Relaxed structures from a DFT study of interstitial H near the interface of amorphous La2O3 on amorphous HfO2

They can include metastable forms and reference structures, such as a clean host or a free molecule. Learned potentials proposed many of the starting structures, and made any amorphous part.

A periodic cell (HHf40La36O134, charge +1), relaxed in HSE06:
211
Lattice="11 0 0 0 11 0 0 0 24.8596" pbc="T T T"
La 1.992 9.164 0.122
La 1.203 4.676 0.303
O 4.451 6.154 0.314
O 8.31 2.171 0.351
Hf 9.673 7.117 0.358
O 0.59 7.38 0.867
La 7.613 10.534 0.905
O 0.733 10.833 0.884
La 4.404 1.933 1.102
O 0.327 3.012 1.494
La 7.609 4.345 1.479
O 8.869 8.514 1.469
O 5.926 8.585 1.582
O 9.523 5.619 1.721
O 2.9 8.547 2.067
O 6.038 0.591 2.26
O 3.78 3.76 2.387
La 4.043 5.96 2.845
La 0.777 0.772 2.983
O 6.385 5.707 3.052
O 3.27 0.807 3.156
La 4.578 9.764 3.221
La 0.789 7.945 3.31
La 7.709 7.688 3.43
O 9.515 0.173 3.458
O 8.157 3.467 3.546
La 10.631 4.261 3.676
O 1.587 5.866 3.741
La 7.576 1.241 4.014
O 0.994 2.572 4.529
La 3.474 2.747 4.534
O 9.745 7.83 4.488
O 6.591 9.363 4.508
O 1.096 9.982 4.473
O 4.273 4.924 5.034
O 3.872 8.209 5.007
O 5.778 2.25 5.277
La 6.585 4.515 5.262
La 9.875 10.058 5.663
O 7.317 6.649 5.818
O 10.059 4.365 5.853
O 8.429 0.849 6.195
La 2.669 10.482 6.204
La 2.599 6.402 6.309
La 5.673 8.243 6.52
La 9.585 6.534 6.646
O 0.66 7.574 6.595
O 2.822 1.936 6.758
La 0.479 2.639 6.891
O 5.099 10.473 7.124
O 0.577 10.88 7.146
La 6.558 1.238 7.411
O 1.679 4.535 7.635
O 9.15 8.789 7.664
O 3.038 8.798 7.815
O 6.435 3.576 7.884
O 4.298 5.874 7.871
La 3.918 3.526 8.21
La 0.647 8.909 8.502
O 9.523 5.813 8.956
O 5.889 8.12 9.104
O 0.274 2.453 9.326
La 4.354 10.026 9.367
O 4.487 1.416 9.524
O 7.346 0.186 9.587
La 7.591 4.731 9.551
La 8.025 8.941 9.652
La 0.638 5.002 9.824
La 4.012 6.683 9.946
O 1.726 7.105 9.947
O 2.083 10.378 10.002
La 9.626 0.943 10.243
O 2.832 3.992 10.288
O 10.222 9.609 10.39
La 2.071 1.522 10.554
O 8.446 2.957 10.592
O 5.747 4.119 11.127
La 6.168 1.788 11.286
O 3.913 8.607 11.534
La 1.336 8.807 11.7
O 8.017 5.545 11.983
O 10.991 1.484 12.153
O 7.525 9.264 12.223
O 3.704 1.633 12.305
O 0.927 4.646 12.35
O 4.391 5.941 12.307
O 10.793 7.094 12.323
O 8.384 0.998 12.425
La 3.149 3.925 12.663
La 9.359 3.29 12.84
Hf 6.259 5.076 12.852
La 8.685 7.49 13.084
O 1.81 10.577 13.237
O 7.016 3.179 13.342
Hf 4.248 7.747 13.312
O 2.265 7.425 13.512
O 5.868 0.663 13.584
Hf 7.709 10.643 13.611
Hf 0.775 6.128 13.745
O 6.244 7.102 13.671
Hf 0.199 0.572 13.944
Hf 3.543 0.456 13.975
O 9.718 10.011 14.106
O 1.684 1.963 14.407
O 4.272 9.536 14.367
O 5.151 4.381 14.498
O 10.547 4.65 14.67
O 2.299 4.866 14.807
O 10.103 2.061 14.852
Hf 6.16 2.252 14.965
O 7.911 5.76 14.962
O 10.344 7.346 14.984
O 4.153 2 15.082
H 7.771 4.239 15.413
O 7.605 8.989 15.355
O 4.443 7.169 15.455
O 7.666 0.776 15.563
Hf 0.979 3.374 15.606
Hf 6.502 7.088 15.761
O 7.793 3.383 15.921
Hf 9.731 9.033 16.048
O 2.746 10.879 15.981
Hf 3.979 4.732 16.125
O 10.983 10.944 16.147
Hf 9.598 5.716 16.198
Hf 3.961 9.13 16.375
O 5.226 0.155 16.484
Hf 9.42 1.407 16.757
O 2.689 3.305 16.782
O 5.331 3.049 16.927
O 0.461 5.774 16.897
Hf 6.85 10.271 17.035
O 8.733 7.348 17.054
Hf 3.744 1.513 17.209
O 10.765 2.941 17.197
O 5.889 5.574 17.175
O 2.29 8.381 17.224
O 5.78 8.489 17.186
O 8.827 10.418 17.45
O 3.344 5.982 17.6
Hf 1.468 10.324 17.579
O 10.871 8.953 17.732
Hf 7.029 3.755 17.883
O 8.72 4.952 17.936
O 1.859 1.311 18.128
O 7.933 1.938 18.095
Hf 1.47 6.612 18.332
O 3.551 10.324 18.263
O 10.131 1.041 18.973
O 1.463 4.556 19.044
Hf 4.808 6.261 18.956
O 6.297 10.31 18.986
Hf 0.643 2.685 19.125
O 4.632 1.685 19.169
Hf 8.899 6.511 19.224
O 8.521 8.485 19.297
Hf 9.887 9.991 19.346
O 6.845 6.518 19.568
O 0.945 10.272 19.599
O 10.867 6.959 19.668
O 7.048 3.443 19.845
O 4.488 4.555 19.825
Hf 4.51 10.79 19.956
O 2.783 6.64 20.086
O 4.805 7.946 20.096
Hf 6.699 8.611 20.154
Hf 8.472 1.873 20.322
O 9.987 3.277 20.281
O 1.76 2.64 20.847
Hf 5.28 2.845 20.803
O 8.557 10.796 20.781
Hf 2.461 4.685 20.853
O 3.197 9.658 21.188
O 9.073 5.842 21.279
O 10.366 9.12 21.284
O 5.795 9.965 21.412
O 0.668 5.22 21.519
Hf 1.26 9.938 21.505
O 6.754 1.699 21.604
O 4.162 1.06 21.67
O 7.577 7.928 21.804
Hf 3.648 7.645 21.869
O 3.768 3.507 22.039
Hf 10.834 7.025 21.956
Hf 10.14 4.031 22.264
O 6.151 4.237 22.318
O 9.113 2.2 22.374
O 1.564 8.11 22.437
Hf 7.384 5.938 22.535
Hf 8.585 9.566 22.535
O 3.022 5.845 22.598
O 1.119 0.45 22.692
O 5.409 6.676 22.712
Hf 2.512 2.015 22.817
Hf 5.017 10.701 23.132
O 0.66 3.123 23.369
O 8.431 4.383 23.423
O 9.695 8.067 23.38
Hf 7.292 2.562 23.485
Hf 4.537 4.762 23.638
O 10.623 5.742 23.664
O 4.131 8.808 23.665
O 6.715 9.424 23.846
O 9.09 10.733 23.963
O 3.396 0.579 24.134
O 6.09 0.978 24.182
O 3.092 3.389 24.379
O 7.44 6.607 24.478
La 10.504 1.423 24.571
Hf 5.707 7.737 24.67
O 5.884 3.615 24.777

A periodic cell (HHf40La36O134, charge -1), relaxed in HSE06:
211
Lattice="11 0 0 0 11 0 0 0 24.8596" pbc="T T T"
La 1.934 9.229 0.066
O 4.432 6.171 0.324
Hf 9.602 7.119 0.316
O 8.261 2.199 0.382
La 1.15 4.768 0.505
O 0.502 7.488 0.826
La 7.582 10.538 0.913
O 0.714 10.888 0.886
La 4.418 1.951 1.116
La 7.527 4.349 1.529
O 8.812 8.513 1.453
O 0.28 2.976 1.556
O 5.891 8.59 1.563
O 9.476 5.601 1.665
O 2.84 8.624 2.025
O 6.002 0.582 2.264
O 4.085 3.719 2.497
La 4.06 5.975 2.882
La 0.778 0.757 3.006
O 1.503 5.631 2.957
O 6.392 5.755 3.08
La 0.794 7.865 3.222
La 4.553 9.76 3.188
O 3.252 0.791 3.264
La 7.736 7.68 3.424
O 9.502 0.211 3.469
O 8.129 3.474 3.588
La 10.564 4.163 3.667
La 7.521 1.222 4.052
O 9.804 7.751 4.442
O 1.062 9.909 4.431
O 6.696 9.461 4.457
O 1.011 2.548 4.567
La 3.487 2.776 4.597
O 3.997 8.116 4.896
O 4.182 5.001 5.113
O 5.776 2.304 5.308
La 6.542 4.549 5.356
La 9.855 10.044 5.641
O 7.346 6.698 5.801
O 10.141 4.368 5.882
La 2.629 10.578 6.122
O 8.393 0.797 6.189
La 5.801 8.427 6.429
La 2.794 6.537 6.629
O 0.713 7.473 6.62
La 9.632 6.515 6.67
O 2.834 1.965 6.814
La 0.544 2.701 6.984
O 5.046 10.596 6.99
O 0.55 10.88 7.094
La 6.577 1.289 7.476
O 3.003 8.873 7.647
O 1.797 4.573 7.75
O 9.157 8.75 7.663
O 6.553 3.65 7.807
O 4.443 5.834 8.094
La 3.94 3.511 8.372
La 0.64 8.921 8.489
O 5.868 8.395 8.899
O 9.678 5.832 8.985
La 4.301 10.123 9.255
O 4.7 1.425 9.449
O 0.324 2.371 9.356
O 7.445 0.154 9.544
La 7.708 4.77 9.551
La 8.014 8.82 9.736
La 0.8 5.126 9.938
O 1.882 7.179 9.954
O 2.079 10.379 9.981
La 4.566 6.764 10.133
La 9.638 0.888 10.204
O 2.83 3.782 10.422
O 10.241 9.535 10.373
O 8.569 3.016 10.598
La 1.99 1.482 10.777
O 5.804 4.081 11.145
O 6.962 6.571 11.071
La 6.265 1.775 11.314
O 4.016 8.629 11.62
La 1.404 8.788 11.696
O 8.391 1.016 12.24
O 0.071 1.323 12.228
O 3.843 1.585 12.326
O 10.81 7.062 12.297
O 1.007 4.646 12.398
H 8.407 5.211 12.426
O 4.385 5.904 12.395
O 7.65 9.419 12.373
Hf 6.396 5.165 12.744
La 3.226 3.884 12.771
La 9.531 3.144 12.882
La 8.668 7.544 13.018
O 2.015 10.672 13.233
O 7.147 3.25 13.322
Hf 4.246 7.7 13.381
O 6.016 0.715 13.617
O 2.232 7.473 13.564
O 6.253 7.154 13.711
Hf 7.998 10.829 13.697
Hf 0.757 6.128 13.776
Hf 3.857 0.36 13.964
Hf 0.392 0.532 14.134
O 9.863 9.839 14.157
O 5.246 4.398 14.445
O 4.417 9.443 14.464
O 9.602 1.51 14.599
O 1.37 2.216 14.614
O 10.6 4.527 14.699
Hf 6.285 2.422 14.945
O 2.398 4.999 14.865
O 7.913 5.846 14.904
O 4.201 1.979 15.047
O 10.31 7.204 14.991
O 4.465 7.057 15.504
O 7.654 8.962 15.454
O 7.488 0.754 15.692
Hf 6.571 7.11 15.765
Hf 1.136 3.665 15.921
O 2.738 10.869 15.936
O 8.067 3.295 16.064
Hf 4.136 4.878 16.1
Hf 9.427 5.426 16.148
Hf 9.726 8.88 16.066
O 0.007 0.01 16.202
Hf 3.965 9.112 16.446
O 5.136 0.024 16.537
Hf 9.295 1.435 16.679
O 5.449 3.025 16.852
O 2.912 3.417 16.851
O 0.425 5.648 16.878
O 8.743 7.193 17.07
Hf 6.845 10.255 17.07
Hf 3.77 1.524 17.167
O 10.702 2.903 17.164
O 5.931 5.563 17.219
O 2.243 8.369 17.203
O 5.774 8.448 17.244
O 8.846 10.428 17.434
O 3.351 6.01 17.636
Hf 1.453 10.34 17.563
O 10.857 8.934 17.745
Hf 7.112 3.651 17.853
O 8.75 4.885 18.044
O 1.86 1.373 18.062
O 7.9 1.812 18.217
Hf 1.439 6.582 18.298
O 3.488 10.306 18.291
O 1.428 4.508 19.024
Hf 4.83 6.236 18.974
O 6.255 10.318 19.013
O 10.115 1.056 19.117
O 4.618 1.695 19.148
Hf 0.58 2.633 19.17
Hf 8.891 6.522 19.191
O 8.468 8.506 19.244
Hf 9.851 10.012 19.326
O 6.845 6.512 19.649
O 10.856 6.942 19.645
O 0.92 10.312 19.575
O 7.018 3.422 19.864
O 4.439 4.555 19.866
Hf 4.473 10.804 19.955
O 2.716 6.638 20.086
O 4.777 7.928 20.088
Hf 6.673 8.618 20.161
O 9.948 3.294 20.332
Hf 8.441 1.869 20.358
Hf 5.253 2.847 20.81
Hf 2.428 4.68 20.845
O 8.496 10.77 20.797
O 1.711 2.619 20.863
O 3.151 9.655 21.156
O 9.063 5.878 21.293
O 10.341 9.118 21.251
O 5.729 9.953 21.418
O 0.64 5.214 21.52
Hf 1.224 9.951 21.479
O 4.125 1.064 21.664
O 6.713 1.695 21.651
Hf 3.608 7.655 21.845
O 7.555 7.96 21.814
Hf 10.811 7.024 21.947
O 3.714 3.497 22.067
Hf 10.124 4.041 22.302
O 6.094 4.249 22.317
O 9.088 2.203 22.432
O 1.534 8.13 22.428
Hf 7.34 5.947 22.488
Hf 8.565 9.583 22.542
O 2.999 5.855 22.58
O 1.096 0.431 22.711
O 5.37 6.704 22.7
Hf 2.448 2.045 22.863
Hf 4.989 10.732 23.129
O 0.637 3.119 23.398
O 8.385 4.41 23.405
O 9.686 8.088 23.361
Hf 7.258 2.588 23.502
Hf 4.479 4.776 23.649
O 10.61 5.759 23.68
O 4.098 8.84 23.654
O 6.69 9.454 23.84
O 9.075 10.735 23.99
O 3.366 0.611 24.14
O 6.057 0.995 24.21
O 3.051 3.444 24.449
O 7.409 6.639 24.434
La 10.454 1.462 24.606
Hf 5.672 7.756 24.641
O 5.854 3.634 24.774

A periodic cell (HHf40La36O134, net moment 1 μB), relaxed in HSE06:
211
Lattice="11 0 0 0 11 0 0 0 24.8596" pbc="T T T"
La 1.971 9.163 0.118
La 1.188 4.674 0.314
O 4.431 6.152 0.31
O 8.287 2.173 0.373
Hf 9.66 7.11 0.357
O 0.574 7.38 0.876
La 7.587 10.526 0.911
O 0.725 10.835 0.888
La 4.39 1.929 1.108
O 0.318 3.007 1.506
La 7.591 4.343 1.495
O 8.845 8.505 1.463
O 5.906 8.582 1.577
O 9.508 5.609 1.717
O 2.884 8.557 2.068
O 6.024 0.587 2.272
O 3.793 3.754 2.399
La 4.032 5.955 2.855
La 0.774 0.766 2.992
O 6.376 5.708 3.06
O 3.264 0.804 3.155
La 4.566 9.762 3.227
La 0.793 7.937 3.326
La 7.702 7.686 3.432
O 9.517 0.176 3.467
O 8.155 3.471 3.562
La 10.631 4.242 3.692
O 1.578 5.844 3.705
La 7.574 1.237 4.018
O 1.003 2.561 4.544
La 3.483 2.737 4.549
O 9.74 7.835 4.477
O 6.601 9.374 4.505
O 1.09 9.981 4.479
O 4.264 4.929 5.045
O 3.879 8.198 5.007
O 5.783 2.257 5.268
La 6.575 4.514 5.284
La 9.869 10.054 5.689
O 7.322 6.648 5.823
O 10.084 4.357 5.871
O 8.419 0.837 6.19
La 2.647 10.459 6.218
La 2.631 6.408 6.354
La 5.697 8.266 6.529
La 9.609 6.54 6.631
O 0.677 7.593 6.561
O 2.839 1.931 6.759
La 0.53 2.636 6.924
O 5.056 10.489 7.1
O 0.563 10.855 7.17
La 6.557 1.226 7.422
O 1.717 4.532 7.665
O 9.126 8.774 7.692
O 3.02 8.768 7.817
O 6.457 3.558 7.89
O 4.323 5.863 7.91
La 3.914 3.51 8.271
La 0.635 8.859 8.537
O 9.641 5.867 8.911
O 5.869 8.217 9.045
O 0.458 2.397 9.349
La 4.334 10.025 9.352
O 7.423 0.235 9.542
La 7.703 4.756 9.503
O 4.502 1.401 9.559
La 8.023 8.902 9.72
La 0.635 4.963 9.889
La 4.039 6.68 9.982
O 1.744 7.11 10.009
O 2.074 10.357 10.029
La 9.689 0.955 10.208
O 2.911 4.044 10.367
O 10.225 9.592 10.398
O 8.928 3.247 10.567
La 2.115 1.47 10.714
O 5.938 4.11 11.151
La 6.177 1.798 11.314
O 7.479 6.412 11.399
O 3.937 8.608 11.567
La 1.335 8.849 11.755
H 8.471 5.366 12.124
O 8.364 1.148 12.175
O 0.096 1.316 12.214
O 4.456 5.92 12.33
O 3.842 1.675 12.373
O 0.939 4.651 12.391
O 10.777 7.124 12.357
O 7.637 9.542 12.363
La 3.179 3.961 12.744
Hf 6.399 5.187 12.818
La 9.618 3.189 12.882
La 8.683 7.716 13.116
O 2.039 10.701 13.242
Hf 4.248 7.722 13.329
O 7.205 3.326 13.36
O 2.242 7.452 13.535
O 6.023 0.788 13.606
O 6.238 7.207 13.705
Hf 8.029 10.965 13.67
Hf 0.731 6.155 13.785
Hf 3.864 0.394 13.997
Hf 0.411 0.553 14.136
O 9.862 9.861 14.133
O 5.224 4.409 14.442
O 4.405 9.457 14.426
O 9.579 1.49 14.569
O 1.327 2.254 14.622
O 10.592 4.559 14.713
O 7.908 5.857 14.826
O 2.387 5.014 14.862
Hf 6.291 2.475 14.957
O 10.326 7.238 15.035
O 4.203 2.003 15.082
O 4.451 7.069 15.481
O 7.66 8.974 15.451
O 7.478 0.779 15.688
Hf 6.556 7.128 15.759
Hf 1.125 3.698 15.948
O 2.724 10.883 15.925
O 8.064 3.315 16.069
Hf 4.12 4.895 16.105
Hf 9.405 5.462 16.139
Hf 9.73 8.929 16.084
O 10.99 10.988 16.196
Hf 3.95 9.11 16.416
O 5.12 0.02 16.509
Hf 9.284 1.441 16.684
O 5.453 3.048 16.865
O 2.905 3.43 16.86
O 0.404 5.647 16.894
O 8.704 7.203 17.057
Hf 6.832 10.259 17.051
Hf 3.771 1.533 17.174
O 10.7 2.887 17.164
O 5.931 5.582 17.195
O 2.23 8.374 17.187
O 5.758 8.457 17.217
O 8.832 10.435 17.44
O 3.347 6.027 17.633
Hf 1.454 10.341 17.571
O 10.853 8.937 17.762
Hf 7.117 3.665 17.866
O 8.758 4.893 18.035
O 1.862 1.37 18.06
O 7.902 1.821 18.213
Hf 1.434 6.583 18.306
O 3.489 10.298 18.282
O 1.429 4.504 19.017
Hf 4.834 6.245 18.97
O 6.254 10.303 19
O 10.116 1.045 19.115
O 4.629 1.683 19.145
Hf 0.581 2.625 19.168
Hf 8.891 6.517 19.195
O 8.48 8.499 19.247
Hf 9.856 10.005 19.342
O 6.849 6.514 19.625
O 0.93 10.305 19.588
O 10.86 6.938 19.654
O 4.458 4.553 19.844
O 7.037 3.423 19.87
Hf 4.476 10.787 19.951
O 2.723 6.631 20.087
O 4.788 7.923 20.102
Hf 6.686 8.614 20.165
O 9.947 3.286 20.319
Hf 8.444 1.852 20.359
O 1.722 2.609 20.849
Hf 5.27 2.84 20.797
Hf 2.438 4.67 20.833
O 8.498 10.751 20.805
O 3.163 9.64 21.169
O 9.069 5.855 21.295
O 10.35 9.102 21.262
O 5.742 9.949 21.414
O 0.651 5.199 21.519
Hf 1.235 9.933 21.491
O 6.718 1.683 21.644
O 4.13 1.051 21.66
O 7.569 7.937 21.815
Hf 10.822 7.009 21.947
Hf 3.617 7.637 21.858
O 3.736 3.493 22.034
Hf 10.114 4.026 22.278
O 6.119 4.232 22.321
O 9.096 2.186 22.42
O 1.545 8.109 22.439
Hf 7.36 5.935 22.514
O 3.003 5.833 22.59
Hf 8.582 9.555 22.55
O 1.099 0.431 22.698
O 5.386 6.678 22.707
Hf 2.487 2.007 22.823
Hf 5.001 10.704 23.132
O 0.643 3.113 23.38
O 8.4 4.385 23.42
O 9.711 8.067 23.383
Hf 7.266 2.562 23.505
Hf 4.512 4.759 23.632
O 10.614 5.732 23.672
O 4.111 8.812 23.662
O 6.698 9.427 23.843
O 9.079 10.722 23.988
O 3.378 0.581 24.133
O 6.067 0.974 24.207
O 3.075 3.388 24.386
O 7.424 6.614 24.459
La 10.48 1.421 24.585
Hf 5.687 7.734 24.66
O 5.864 3.618 24.785
